DFT results

Calculations on the (001) surface of alpha-PbF2 [Pnma] (11.5 Å film) with HSE06 yield an E_vac − E_CBM of 1.80 eV. Calculations on the (0001) surface of beta-Ge3N4 [P63/m] (4.6 Å film) with PBEsol yield an E_vac − E_CBM of 5.75 eV. Calculations on the (100) surface plane of Cd1 F4 Zn1 [Cmmm, #65] (13.9 Å thick layer) with r²SCAN yield an E_vac − E_CBM of 5.57 eV. With r²SCAN, we obtain for the (11-20) surface plane of Hg1 S2 Zn1 [R3m, #160] (4.0 Å thick layer) an E_vac − E_CBM of 3.91 eV. Calculations on a two-dimensional crystal of Al1 Br3 [C2/m, #12] (3L) with r2SCAN+rVV10 yield an E_vac − E_CBM of 2.94 eV. With LDA, we obtain for a (110)-oriented film of As1 Ga1 (≈8-Å-thick layer) an E_vac − E_CBM of 4.24 eV. With LDA, we obtain for the (010) surface plane of As1 Ga4 P2 Sb1 [Cm, #8] (8.0 Å thick layer) an E_vac − E_CBM of 4.22 eV. With HSE06, we obtain for the (001) surface plane of Ge2 O6 Ti1 [C2/c, #15] (7.9 Å thick layer) an E_vac − E_CBM of 7.17 eV. Calculations on a (11-20)-oriented film of Al2 Ga1 Sb3 (~9 Å slab cut parallel to {110} of the cubic parent structure, with P occupying the outermost Sb sites) with PBE yield an E_vac − E_CBM of 4.36 eV. With PBEsol, we obtain for the (001) surface plane of K2NiF4-type Ba2ZrO4 (13.4 Å thick layer) an E_vac − E_CBM of 0.95 eV. With HSE06, we obtain for the (110) surface of chalcopyrite CdGeAs2 [I-42d] (8.6 Å film) an E_vac − E_CBM of 4.15 eV. Calculations on neutral V_Se (site 1 of 3) in a sheet of S1 Sb4 Se5 (20-site supercell) with HSE06 yield an E_vac − E_CBM of 4.62 eV. With PBE, we obtain for the (110) surface plane of stishovite (SiO2) [P42/mnm, #136] (14.7 Å thick layer) an E_vac − E_CBM of 3.85 eV. When SiO2 (amorphous) is measured, the electron affinity is 0.9 eV (298 K). Calculations on the (010) surface plane of Al2 As4 In3 Sb1 [Cm, #8] (4.3 Å thick layer) with PBEsol yield an E_vac − E_CBM of 3.71 eV. Calculations on a two-dimensional crystal of Ge4 H1 (outermost H replaced by Cl) with PBE yield an E_vac − E_CBM of 5.60 eV. Calculations on a two-dimensional crystal of Mo2 S3 Se1 [Cm, #8] (2L) with vdW-DF-C09 (remark: doubtful) yield an E_vac − E_CBM of 4.33 eV. Calculations on the (110) surface plane of Ge1 Hf1 Te4 [Cmc21, #36] (3.8 Å thick layer) with PBE yield an E_vac − E_CBM of 3.74 eV. With LDA, we obtain for a two-dimensional crystal of Ga3 In1 Se4 [Cm, #8] (1L) (remark: doubtful) an E_vac − E_CBM of 4.44 eV. With PBE, we obtain for the (11-20) surface plane of Br1 Cl2 Na3 [P-6m2, #187] (8.0 Å thick layer) an E_vac − E_CBM of 2.37 eV. Calculations on the (100) surface plane of Hf1 O2 [P42/nmc, #137] (5.4 Å thick layer) with PBEsol yield an E_vac − E_CBM of 2.10 eV. In the lab, Hf1 O2 (phase not stated) shows an electron affinity of 2.5 eV. With HSE06, we obtain for the (11-20) surface plane of Cd2 Cl1 P1 [P3m1, #156] (8.6 Å thick layer) an E_vac − E_CBM of 4.03 eV. With r²SCAN, we obtain for the (100) surface of HInO2 [Pmn21] (6.7 Å film) an E_vac − E_CBM of 4.71 eV. Calculations on the (010) surface plane of Al3 As4 Ga3 Sb2 [Cm, #8] (18.8 Å thick layer) with PBE yield an E_vac − E_CBM of 4.05 eV. Calculations on the (11-20) surface plane of Cu1 O1 S1 Y1 [R3m, #160] (11.4 Å thick layer) with r²SCAN yield an E_vac − E_CBM of 2.17 eV. Calculations on the (100) surface of MgCoO2 [Pmn21] (8.2 Å film) with PBE (remark: not the ground state) yield an E_vac − E_CBM of 3.71 eV. With PBEsol, we obtain for the (0001) surface plane of t-Te (5.9 Å thick layer) an E_vac − E_CBM of 4.88 eV. When Te (P3121) is measured, the electron affinity is 4.44 eV (298 K). Calculations on a two-dimensional crystal of Ga1 In1 S2 [R3m, #160] (1L) with PBE+D3(BJ) (remark: doubtful) yield an E_vac − E_CBM of 4.28 eV. With rev-vdW-DF2, we obtain for a sheet of Ge2SSe [Pmc21] (4 layers) (remark: doubtful) an E_vac − E_CBM of 4.13 eV. Calculations on the (11-20) surface of ZnSiPAs [R3m] (3.9 Å film) with PBEsol yield an E_vac − E_CBM of 4.42 eV. Calculations on the (11-20) surface of AlBAs2 [R3m] (7.4 Å film) with r²SCAN yield an E_vac − E_CBM of 4.41 eV. Calculations on the (010) surface plane of I1 In1 [Cmcm, #63] (12.5 Å thick layer) with LDA yield an E_vac − E_CBM of 3.42 eV. With r2SCAN+rVV10, we obtain for a two-dimensional crystal of alpha-MoO3 [Pnma, #62] (2L) an E_vac − E_CBM of 6.71 eV. In the lab, MoO3 (Pnma) shows an electron affinity of 6.4 eV.